First-principles data

Li₂HCl(10-10) slab [R-3m, No. 166], 4.8 Å film / MACE-MPA-0 (machine-learned potential) / surface energy: 0.35 J/m²
Cs3RbIrCuC4 [P3m1] / PBEsol / hole mass (harmonic mean over directions): 0.588 m_e / energy of mixing from Rb4IrCuC4 and Cs4IrCuC4 in the P-3m1 structure: 4.150 meV/atom
Sb2S3 [R-3m], sheet, 3 layers / HSE06@PBE / ionization energy: 5.70 eV
HfSnS₄(110) slab [Imma, No. 74], 10.4 Å film / MACE-MPA-0 (machine-learned potential) / surface energy: 0.40 J/m²
CdSnS₂ [R3m, No. 160], ultrathin sheet, 3 layers / r²SCAN+D3(BJ) (remark: doubtful) / work function: 4.45 eV
PbSnSe₂ [R-3m, No. 166] / PBEsol / volume: 27.4 Å³ per atom
TiSSe [P63mc], sheet, 4 layers / PBEsol (remark: doubtful) / ionization energy: 5.88 eV
TiSnGe4Si2O16 [Pmm2] / LDA / electron effective mass: 1.21 electron masses
Th₂SiGe, film, in (010) orientation,, about 12 Å thick (on the ordered crystal's own axes) / r2SCAN / work function: 3.34 eV
Bi₄Se₅Te [C2/m, No. 12] / PBE (remark: doubtful: it includes the strain energy of another functional's geometry) / formation energy: -0.32 eV per atom
AuInO₂ [R-3m, No. 166], neutral interstitial Au, 28-atom cell / r2SCAN / largest shift of a host atom: 1.226 Å
Sc₂InGa₂N₅ [Cm, No. 8] / PBE0 / computed band gap: 3.46 eV
ScAlN₂ [Cm, No. 8], neutral vacancy on the Sc sublattice (site 2 of 3), 36-atom cell / PBEsol / computed widest gap near the Fermi level: 1.077 eV / computed gap between filled and empty levels: 0.000 eV
TiSi, film, in (100) orientation,, about 7 Å thick, with V for the outermost Ti / PBEsol / magnetic moment: 0.04 μB per atom
Ta₂O₅(010) slab [Cmmm, No. 65], 19.5 Å film / PBE / electron affinity: 4.63 eV; vs measured: Ta2O5 (phase not stated): electron affinity = 3.3 eV
CsNa₄Ba [P-6m2, No. 187] / PBEsol / density: 2.111 g/cm³ / mean distance to the nearest neighbour: 3.859 Å / lattice constant a: 7.413 Å / lattice constant c: 11.97 Å / mean distance from Cs to its 16 nearest neighbours: 4.386 Å